vdW-DF2 gives EtNH2 adsorbed on bare Mo(110) (coverage 0.89 per nm², intact) a shortest N(adsorbate)-Mo(surface) bond length of 2.39 Å.